{"formula": "C17H16N2", "sg": "I41", "xc": "r2SCAN+rVV10", "electron mass (in the ab plane) [m_e]": 24, "electron mass (along c) [m_e]": 12}
{"formula": "Ta₂Fe₃S₈", "sg": "Pbam", "xc": "r2SCAN meta-GGA", "mean Bader charge (Fe) [e]": 0.83, "mean Bader charge (Ta) [e]": 1.91, "mean Bader charge (S) [e]": -0.79}
{"formula": "PtLiIO₆", "sg": "P3̄1c", "xc": "r2SCAN meta-GGA", "mean Bader basin volume (Li) [Å³]": 3.5, "mean Bader basin volume (Pt) [Å³]": 12.6, "mean Bader basin volume (I) [Å³]": 8.9, "mean Bader basin volume (O) [Å³]": 13.4}
{"formula": "Ba4Mg3", "sg": "I4/mmm", "xc": "r2SCAN meta-GGA", "states at the Fermi level per eV per atom of its element (Ba 5d)": 1.00}